First-principles data

NaPSe3 in C2/m, monoclinic | HSEsol | theoretical Eg^dir: 2.377 eV
Ti-Rh-Al compound Ti4Rh5Al in P4/mmm, tetragonal, (101) face, 5.7 Å film | PBEsol | theoretical band gap: 0.00 eV
CuGa2Te4 (copper gallium telluride) in P-42m, tetragonal, Bi dopant on a Te site, 1 in 16 | PBEsol | density of states within about 0.4 eV of the Fermi energy: 0.379 states/eV per atom
In3AlP4 in R-3m, (11-20) surface, 7.6 Å film | r2SCAN+D4 | work function φ: 5.13 eV
La2Rh3AuSb4 in C222, Ca substituting for La, 1 in 6 | r²SCAN | density of states within about 0.4 eV of the Fermi energy: 0.476 states/eV per atom
KZnP, (11-20) film, about 8 Å thick, with Cs for the outermost K | N12-SX | CBM depth below vacuum: 1.30 eV
SiTe in P-3m1, trigonal, atomically thin sheet, 2 layers | MS-PBEl | theoretical band gap: 0.00 eV [measured: bulk SiTe (amorphous): optical gap 1.24 eV (mobility edge to mobility edge transition, pump-probe reflectivity)]
Cu8P (copper phosphide) in I4/mmm, tetragonal, neutral P-on-Cu antisite (next to 10 Cu and 2 P), 27-atom cell | r²SCAN | density of states within about 0.4 eV of the Fermi energy: 0.306 states/eV per atom
Cu2Ti3CrS8 in R-3m, Te substituting for S (next to 1 Cu and 3 Ti), 1 in 16 | LDA (remark: not the ground state; doubtful) | spin polarization near the Fermi level: 3.46 % | total spin magnetic moment of the cell: 5.676 μB
Al6P2As3Sb in P3m1, trigonal, Ge dopant on an As site (site 3 of 3), 1 in 9 | r²SCAN | a-axis lattice constant: 4.000 Å | lattice constant c: 19.99 Å | mean dopant-site bond length (CN = 4): 2.436 Å | change in cell volume per atom: -0.002 %
purple plague (AuAl2), (311) face, 16.3 Å film | PBEsol | density of states within about 0.2 eV of the Fermi energy: 0.409 states/eV per atom
Fe in Fm-3m, cubic, (001) face, 10.2 Å film | r²SCAN (remark: doubtful: it includes the strain energy of another functional's geometry) | surface energy per unit area: 1.19 J m⁻² [measured: Fe (Im-3m): mean surface energy 2.17 J/m²]
CsIBr2 in R-3m, rhombohedral | r²SCAN | harmonic average of the effective mass of holes over crystal directions: 1.455 m₀
V-Pd-In compound VPd6In in P4/mmm, tetragonal | r²SCAN | a-axis lattice constant: 3.933 Å | lattice constant c: 7.905 Å
ordered In0.6Ga0.4P0.2Sb0.8 in Imm2, orthorhombic, (010) face, 8.8 Å film | PET-MAD-S 1.6 (machine-learned potential) | surface energy per unit area: 0.51 J m⁻²
orthorhombic perovskite BaTiO3, Se dopant on a Ti site, 1 in 6 | PBEsol (remark: doubtful: the cells may differ in a second way, such as a distortion that only some of them made, so their differences needn't come from the stated change) | theoretical widest DOS gap near the Fermi level EF: 2.534 eV | theoretical HOMO-LUMO gap: 2.534 eV [measured: undoped BaTiO3 (tetragonal, P4mm): band gap 3.3 eV]
Sn2Si2CGe3 in Cmm2, orthorhombic, neutral C vacancy (next to 4 Sn), 32-atom cell, from the pure elements | LDA | E_form: -1.24 eV
Mg-Y-Zn compound MgYZn in P-62m, hexagonal, (10-10) face, 12.9 Å film | vdW-DF-cx | work function φ: 2.44 eV
CaZrP2 (calcium zirconium phosphide) in R3m, rhombohedral, (11-20) face, 7.6 Å film | HSE06 | E_vac − E_VBM: 4.09 eV
Ag4TeO4S in P213, cubic | CAM-B3LYP | theoretical widest DOS gap near the Fermi level EF: 4.705 eV | theoretical HOMO-LUMO gap: 4.705 eV
YRh3B2 (yttrium rhodium boride) in P6/mmm, hexagonal, S dopant on a B site, 1 in 12 | HSE06 | ΔE_sub: -0.09 eV
Ti9In3O2 (titanium indium oxide) in P-3m1, trigonal, Zr dopant on a Ti site (13-fold site), 1 in 18 | PBEsol | density of states within about 0.4 eV of the Fermi energy: 1.015 states/eV per atom
KHg2AlS4 (potassium mercury aluminum sulfide) in I222, orthorhombic | HSE06 | theoretical widest DOS gap near the Fermi level EF: 2.629 eV | theoretical HOMO-LUMO gap: 2.629 eV
ScZr4N5 (scandium zirconium nitride) in I4/m, tetragonal, (110) face, 5.1 Å film | PBEsol (remark: doubtful) | work function φ: 2.51 eV
Ti5NbC2N4 in P3m1, trigonal, neutral Ti vacancy (site 3 of 5), 48-atom cell, from the pure elements | HSE06 (remark: doubtful: it includes the strain energy of another functional's geometry) | E_form: 3.04 eV
Ca-Rh-Pt compound Ca2Rh3Pt in R-3m, rhombohedral, Ni dopant on a Rh site, 1 in 12 | PBEsol+DMFT | largest screened d-shell local moment in the paramagnetic phase: 0.241 μB | largest instantaneous d-shell moment m_inst: 1.164 μB
MgC2 (magnesium carbide) in P42/mnm, tetragonal, (100) face, 3.9 Å film | G0W0+BSE | binding energy of the first direct exciton: 2.486 eV | first bright exciton energy EX: 4.362 eV
Nb2Ti3C5 (niobium titanium carbide) in C2/m, monoclinic, (110) face, 8.7 Å film | v2-sregTM | work function φ: 3.59 eV
Hf-Zr-In compound Hf3ZrIn3 in P63/m, hexagonal | PBEsol | density of states within about 0.4 eV of the Fermi energy: 0.721 states/eV per atom | isotropic shear modulus μ (Hill approximation): 39.04 GPa | VRH-averaged elastic modulus E: 104.2 GPa | elastic tensor component C11: 161.8 GPa | elastic tensor component C12: 66.43 GPa | elastic tensor component C13: 83.09 GPa
Gd-Ag-Zn compound Gd2AgZn in P4/mmm, tetragonal | r2SCAN+SOC | net spin moment: 3.74 μ_B/atom
Ca2RhIr3Sn4 in P-4m2, neutral Ir vacancy (4-fold site), 30-atom cell | r2SCAN+SOC | density of states within about 0.4 eV of the Fermi energy: 0.484 states/eV per atom
Sr2Ta2O7 in Cmcm, K substituting for Sr (12-fold site), 1 in 8 | TM (remark: doubtful: it includes the strain energy of another functional's geometry) | ΔE_sub: 4.52 eV